The reaction Hf-O + HBr → Hf-Br + H-O of one molecule with one Hf-O bond in a-HfO2 (for a single typical 2.26 Å bond, target Hf 7-fold coordinated by O, leaving O 4-fold by Hf at 103°, 114° and 137° to the bond) was studied in r²SCAN+rVV10 (remark: a learned potential made the glass; other bonds change too; the molecule falls apart with no barrier; includes a lasting rearrangement of the glass), where its zero-point correction to the reaction energy (from the free gas and the empty glass) equals 0.19 eV.
gaseous SiFBr3⁻ (doublet, anion of: tribromofluorosilane) was studied in ωB97X-D3(BJ), where its zero-point energy equals 0.152 eV, its lowest harmonic wavenumber equals 54 cm-1 and its highest harmonic wavenumber equals 824 cm-1.